hybrid DFT (HSE06) gives rhombohedral Ta3Mo3Pt2 (space group R32, no. 155) (remark: doubtful) an enthalpy of mixing ΔH_mix from the Pm-3n end members Mo3Pt and Ta3Pt of -60.41 meV/atom.